HSE06 ΔSCF on r²SCAN geometries run on InGaZnO₄ in the amorphous state, In atom (neighbours O at 2.16, 2.18, 2.23 and 2.24 Å; H at 1.85 Å; nearest metal Ga at 3.16 Å; 1.85 Å from the defect) at interstitial H (charge -1; as H on metal; nearest metals In at 1.8 Å, In at 1.9 Å, Ga at 3.1 Å, Ga at 3.2 Å and Zn at 3.4 Å) (remark: not checked against measurements; a learned potential made the glass; usually not the lowest form at this charge; includes a lasting rearrangement of the glass; without the cell's charged background, about 0.2 eV higher per unit of positive charge) finished: In 3d core-level shift (CLS) from the mean In binding energy in the pristine film = 0.09 eV